| compound | space group | system | method | remark | result |
|---|---|---|---|---|---|
| LuHfC₂ (011̄2) | R3̄m | slab: large | r²SCAN | - | meta-GGA (r2SCAN) adsorption energy for *H -1.36 eV; meta-GGA (r2SCAN) adsorption energy for *Cl -3.44 eV; E_ads(H) − E_ads(Cl) (r2SCAN) 2.09 eV |
| NiTiTe₃ | P6₃mc | - | r2SCAN+rVV10 | the magnetic order is undecided | max. atomic moment 0.36 Bohr magnetons; magnetic polarization J 0.00 T; absolute spin polarisation at the Fermi level 0.00 %; min(E_non-FM) − E_FM -2 meV per magnetic atom |
| Zr₂Fe₃Ni (021) | Pmma | - | r²SCAN | - | E_surf 2.34 J m-2 |
| LiCa2IBr2ClF | P-1 | - | r2SCAN+rVV10 | - | heat of formation -2.47 eV/atom |